Simulation summary

Crystal, Space group, Method, V (MLIP-relaxed) [Å³ per atom], ΔEf (MLIP-only relaxation) [eV/atom], Energy above hull (E_hull) from relaxation with only a machine learning interatomic potential [meV per atom]
MgY2Sb2Te3, I4/mmm, "a learned potential, which relaxed it where DFT didn't", 27.29, -1.188, 60
CaNaBO3, P-62m, "a learned potential, which relaxed it where DFT didn't", 12.46, -2.852, 24
Li4Ca3Ge4, Immm, "a learned potential, which relaxed it where DFT didn't", 20.43, -0.467, 66
Ba4Al3, P63/m, "a learned potential, which relaxed it where DFT didn't", 40.97, -0.122, 103
Pt2PdSi, Cmcm, "a learned potential, which relaxed it where DFT didn't", 14.09, -0.528, 27
NaSb, P4/mmm, "a learned potential, which relaxed it where DFT didn't", 25.06, -0.374, 29
Tl5Cs3, Cmcm, "a learned potential, which relaxed it where DFT didn't", 46.39, -0.078, 100
SnZr5, Cmmm, "a learned potential, which relaxed it where DFT didn't", 22.23, -0.270, 29